First-principles data

Task: estimate the GGA-PBEsol result for LaInO3 [P63/mmc] (-3% uniaxial strain along [11-20], other dimensions held).
Answer: E(ε) − E(0) 9.570 meV atom⁻¹ and uniaxial stress (tension positive) -6.751 GPa

Q: What does PET-MAD-S 1.6 (machine-learned potential) give for Zn3CdBe4Te8 [P3m1, trigonal]?
A: The formation energy per atom is -0.48 eV/atom.

Task: estimate the HSE06+BSE result for CdB2GeO6 [R-3, rhombohedral] (fixed MgB2GeO6 cell).
Answer: binding energy of the lowest Q = 0 exciton 0.599 eV and refractive index at 589 nm including excitonic effects 1.899

Task: estimate the r2SCAN meta-GGA result for InSn7 [I-42m].
Answer: formation energy per atom 0.10 eV/atom

Task: estimate the MACE-MPA-0 (machine-learned potential) result for Sn2CuBa [R-3m, rhombohedral].
Answer: K_0 36 GPa

Q: What does r2SCAN meta-GGA give for RhAu [P-6m2, hexagonal] (fixed IrRh cell) (remark: without LO-TO splitting)?
A: The highest-frequency Γ mode without LO–TO splitting is 273 cm-1.

Task: estimate the HSE03+SOC result for PdSrAs [P63/mmc, hexagonal].
Answer: calculated energy gap 0.00 eV

Task: estimate the DFT-LDA result for HfSc3Ta4Ga4 [I4mm] (-4.5% uniaxial strain along [100], other dimensions held).
Answer: electronic DOS in a window of about ±0.4 eV centered on the Fermi energy 0.780 states/eV per atom

Q: What does optB88-vdW give for ZnSnPb2S4 [Pm, monoclinic]?
A: The formation energy per atom is -0.71 eV/atom.

Q: What does WC give for Mg4Sb5As3 [P1, triclinic]?
A: The m_e* is 0.45 m0.

Q: What does r2SCAN meta-GGA give for Y2ScRh3Ni3In3 [Imm2] (+1% biaxial strain in the (010) plane, other dimensions held)?
A: The mean nearest-neighbour (NN) spacing is 2.752 angstrom, the distance from rhodium to the closest atom in its first coordination shell is 2.693 angstrom and the maximum first-shell bond length around rhodium is 3.458 angstrom.

Q: What does BEEF-vdW give for WVS2Te2 [P3m1, trigonal]?
A: The net spin moment is 0.14 μB per atom.